- tetragonal polymorph of ZrO₂ (P42/nmc) with tellurium replacing 3.12% of the host cations, no applied stress, one SQS realization with cell contents Zr₃₁TeO₆₄: r²SCAN (remark: the same calculation in r2SCAN+rVV10 missed its lab check) mean static permittivity (at fixed strain) 58.3, lowest principal static permittivity (at fixed strain) 18.8, middle principal static permittivity (at fixed strain) 76.3, highest principal static permittivity (at fixed strain) 79.9
- monoclinic (P21/c) Hf0.5Zr0.5O2 with Al on 6.25% of the cation sites, Si on 3.12% of the cation sites and compensating vacancies on 1.56% of the O sites, stress-free, one quasi-random Zr15Hf14Al2SiO63 cell: DFT-LDA mean static permittivity (at fixed strain) 18.0, lowest principal static permittivity (at fixed strain) 15.3, middle principal static permittivity (at fixed strain) 18.2, highest principal static permittivity (at fixed strain) 20.4
- anatase-phase TiO₂, (001) film clamped to the lattice of SrRuO3, space group P41212, the ideal anatase cell's axes a ≤ b, single domain at 0 K and fixed strain: GGA-PBEsol (remark: the same calculation in r2SCAN+rVV10 missed its lab check) mean static permittivity 73.6, static permittivity normal to the film 68.5, static permittivity along a 76.1, static permittivity along b 76.1, static permittivity along c 68.5
- polar orthorhombic ZrO₂ (space group 29) with a cation-site Ce fraction of 12.5%, (001)-oriented film at 0% biaxial strain, single Zr₂₈Ce₄O₆₄ special quasirandom structure: DFT-LDA (remark: not checked against measurements) mean static permittivity (at fixed strain) 27.8, static permittivity normal to the film (at fixed strain) 31.3, mean optical permittivity 5.81, static permittivity along the long axis a (at fixed strain) 23.3, static permittivity along b (at fixed strain) 28.9, static permittivity along the polar axis c (at fixed strain) 31.3